{"compound": "GeSi₅", "space_group": "No. 38", "system": "gallium-for-germanium substitution, 1 in 12", "method": "r2SCAN+rVV10+SOC", "remark": "doubtful: it includes the strain energy of another functional's geometry", "ΔE_sub [eV]": 0.34}
{"compound": "Bi2GeO5", "space_group": "Cm", "system": "N substituting for O (site 3 of 4), 1 in 20", "method": "DFT-LDA", "remark": "doubtful: it includes the strain energy of another functional's geometry", "ΔE_sub [eV]": 4.65}
{"compound": "Nb₄IrPd₃Si₄", "space_group": "No. 6", "system": "germanium-for-silicon substitution (site 4 of 4), 1 in 8", "method": "r²SCAN", "ΔE_sub [eV]": 0.82}
{"compound": "Ca₂SnO₄", "space_group": "No. 55", "system": "vanadium-for-tin substitution, 1 in 4", "method": "r2SCAN+rVV10", "ΔE_sub [eV]": -2.00}
{"compound": "Ta₂NbMo₂S₁₀", "space_group": "No. 1", "system": "iodine-for-sulfur substitution (site 5 of 10), 1 in 20", "method": "rVV10", "ΔE_sub [eV]": 0.42}
{"compound": "Ca₂IrB", "space_group": "No. 160", "system": "gallium-for-boron substitution, 1 in 13", "method": "WC", "remark": "doubtful: it includes the strain energy of another functional's geometry", "ΔE_sub [eV]": -0.60}
{"compound": "Pd₅Al₂", "space_group": "No. 15", "system": "platinum-for-palladium substitution (12-fold site), 1 in 20", "method": "r²SCAN", "ΔE_sub [eV]": -0.20}
{"compound": "V₂AlC MAX phase", "system": "bismuth-for-vanadium substitution, 1 in 16", "method": "OFR2", "remark": "doubtful: it includes the strain energy of another functional's geometry", "ΔE_sub [eV]": 6.32}
{"compound": "Cr3Si-type Mo₃Al", "system": "lead-for-aluminum substitution, 1 in 8", "method": "r2SCAN-L", "remark": "doubtful: it includes the strain energy of another functional's geometry", "ΔE_sub [eV]": 2.81}
{"compound": "Ag₃SnSe₄", "space_group": "No. 121", "system": "cadmium-for-silver substitution (site 2 of 2), 1 in 12", "method": "HSE", "ΔE_sub [eV]": -1.79}
{"compound": "tetradymite-type Bi₂Se₂Te", "system": "iodine-for-selenium substitution, 1 in 14", "method": "PET-OMAD-S+D3(BJ) (machine-learned potential)", "ΔE_sub [eV]": -0.30}
{"compound": "Ba2Sr3Ga5Sn", "space_group": "P-6m2", "system": "In substituting for Sn, 1 in 4", "method": "r2SCAN+SOC", "remark": "doubtful: it includes the strain energy of another functional's geometry", "ΔE_sub [eV]": 1.01}
{"compound": "RuAl₂", "space_group": "No. 139", "system": "bismuth-for-aluminum substitution, 1 in 18", "method": "AM05", "remark": "doubtful: it includes the strain energy of another functional's geometry", "ΔE_sub [eV]": 3.35}
{"compound": "Ga₂Al₆N₇P", "space_group": "No. 156", "system": "magnesium-for-aluminum substitution (site 6 of 6), 1 in 18", "method": "r²SCAN", "ΔE_sub [eV]": 0.06}
{"compound": "InCr4CoSe8", "space_group": "I-4m2", "system": "As substituting for Se (next to 3 Cr and 1 In), 1 in 16", "method": "r²SCAN", "remark": "doubtful: it includes the strain energy of another functional's geometry", "ΔE_sub [eV]": 1.06}
{"compound": "Fe5Al8", "space_group": "I-43m", "system": "Bi substituting for Fe (13-fold site), 1 in 10", "method": "r²SCAN", "ΔE_sub [eV]": 3.38}
{"compound": "BaNiO₃", "space_group": "No. 186", "system": "rubidium-for-barium substitution, 1 in 6", "method": "r²SCAN", "remark": "doubtful", "ΔE_sub [eV]": 4.82}
{"compound": "Cd2Zn3S2Se3", "space_group": "Imm2", "system": "In substituting for Zn (next to 2 S and 2 Se), 1 in 9", "method": "r2SCAN+D4", "ΔE_sub [eV]": 1.54}
{"compound": "ZrNb₃C₃", "space_group": "No. 160", "system": "titanium-for-zirconium substitution, 1 in 4", "method": "r2SCAN+SOC", "ΔE_sub [eV]": -0.13}
{"compound": "moissanite-6H (SiC)", "system": "palladium-for-silicon substitution (site 3 of 3), 1 in 24", "method": "r²SCAN", "ΔE_sub [eV]": 5.18}
{"compound": "MgZr₂As₂", "space_group": "No. 127", "system": "scandium-for-zirconium substitution, 1 in 12", "method": "r2SCAN+SOC", "remark": "doubtful: it includes the strain energy of another functional's geometry", "ΔE_sub [eV]": -0.43}
{"compound": "beta-MoGe2", "space_group": "I4/mmm", "system": "Ta substituting for Ge, 1 in 18", "method": "r²SCAN", "ΔE_sub [eV]": 1.13}
{"compound": "ZnBi₂MnO₆", "space_group": "No. 146", "system": "cadmium-for-zinc substitution, 1 in 4", "method": "GGA-PBEsol", "ΔE_sub [eV]": 1.11}
{"compound": "V3Mo8", "space_group": "C2/m", "system": "Cr substituting for V (site 2 of 2), 1 in 9", "method": "r2SCAN+rVV10", "ΔE_sub [eV]": 0.84}
{"compound": "Ni5CuGe2", "space_group": "Pbam", "system": "Bi substituting for Ge, 1 in 8", "method": "GGA-PBEsol", "ΔE_sub [eV]": 2.27}
{"compound": "BaPd₂Al₉", "space_group": "No. 191", "system": "nickel-for-palladium substitution, 1 in 4", "method": "r²SCAN", "ΔE_sub [eV]": 0.02}
{"compound": "Pt₂AgCuAl₄", "space_group": "No. 25", "system": "cadmium-for-aluminum substitution (site 4 of 4), 1 in 16", "method": "WC", "remark": "doubtful: it includes the strain energy of another functional's geometry", "ΔE_sub [eV]": 0.61}
{"compound": "TiRuNiAl", "space_group": "F-43m", "system": "Cu substituting for Ni, 1 in 8", "method": "r2SCAN+rVV10", "ΔE_sub [eV]": 0.79}
{"compound": "Y₄SiGeTe₂", "space_group": "No. 10", "system": "selenium-for-tellurium substitution (site 1 of 2), 1 in 8", "method": "PET-OMAD-S (machine-learned potential)", "ΔE_sub [eV]": -0.66}
{"compound": "ZrReSe4", "system": "In substituting for Re in a sheet, 1 in 6", "method": "PET-OMat-S (machine-learned potential)", "ΔE_sub [eV]": 0.13}
{"compound": "Sn5Te6", "space_group": "C2/m", "system": "I substituting for Te (site 1 of 2), 1 in 18", "method": "r2SCAN+SOC", "remark": "doubtful: it includes the strain energy of another functional's geometry", "ΔE_sub [eV]": -0.60}
{"compound": "Mg₆PtGa₂", "space_group": "No. 157", "system": "lead-for-magnesium substitution (13-fold site), 1 in 36", "method": "HSE", "remark": "doubtful", "ΔE_sub [eV]": 0.47}